Task: estimate the transition-state theory on HSE06-D3(BJ)//r2SCAN+rVV10 with a ωB97M-V cluster correction result for the reaction Ge-O-H* + Ti(OMe)4 → Ge-O-Ti(OMe)3* + MeOH (next cycle's ligand exchange; following O-H* + GeCl4 → O-GeCl3* + HCl and then O-GeCl3* + H2O → O-GeCl2(OH)* + HCl and then O-GeCl2(OH)* + H2O → O-GeCl(OH)2* + HCl and then O-GeCl(OH)2* + H2O → O-Ge(OH)3* + HCl; the grafted Ge is bonded to one O of the surface) on α-cristobalite SiO2(101) with 4.9 single silanols per nm² (1.63 nm² cell) (remark: r2SCAN+rVV10 missed its lab check on barriers; the products lie above the transition state).
Answer: log10(k/s⁻¹) from the adsorbed state at 100 °C 4.7, log10(k/s⁻¹) from the adsorbed state at 200 °C 6.3, log10(k/s⁻¹) from the adsorbed state at 300 °C 7.3 and log10(k/s⁻¹) from the adsorbed state at 400 °C 8.0